Computed values

PET-OMat-S (machine-learned potential) predicts that ordered Si$_{0.75}$Sn$_{0.25}$ (space group Fm$\bar{3}$m) has a formation energy of 0.62 eV per atom. HSE06@PBE predicts that LiAgF4 (space group P21/c) has a theoretical VBM–CBM gap of 3.75 eV. AM05 predicts that NaAsF6 (space group Fm-3m) has a cell volume per atom of 16.8 Å³ per atom. LDA gives ordered Ga$_{0.5}$Al$_{0.5}$Sb (space group P3m1) a directional harmonic mean hole mass ⟨1/m$_h$*⟩⁻¹ of 0.111 m_0. PW91 gives Nb8Al2C3N3 (space group P-3m1) a theoretical VBM–CBM gap of 0.00 eV. PBE+D4 gives In4P2AsSb (space group P-4m2) a bulk modulus B$_0$ of 55 GPa. LDA gives In$_3$B$_2$P$_2$As$_3$ (space group R3m) a formation energy of 0.12 eV per atom. PBEsol gives LiZn$_2$O$_3$ (space group C2/c) (uniaxially strained by -0.8% along [010]) an E(ε) − E(0) of 0.171 meV per atom and a uniaxial tensile stress (negative in compression) of -0.847 GPa. r2SCAN predicts that L12 Pd$_3$Au (ε$_{biax}$ = +2% in the (110) plane) (remark: doubtful) has a ⟨v$_F$⟩ of 2.685 10⁵ m/s. r2SCAN+rVV10 predicts that Sn$_3$PtSe$_8$ (space group P$\bar{3}$m1) (ε$_{biax}$ = +0.8% in the (0001) plane) (remark: doubtful: the gap is so narrow that the bands may be crossed or inverted) has a theoretical minimum direct energy gap of 1.159 eV. SevenNet-0 (machine-learned potential) predicts that Ti$_4$NbN$_5$ (space group Immm) has a cell volume per atom of 9.9 Å³ per atom. PBEsol gives PbNbO3 (space group Pm-3m) (remark: without LO-TO splitting) a top zone-centre optical mode of 552 cm⁻¹.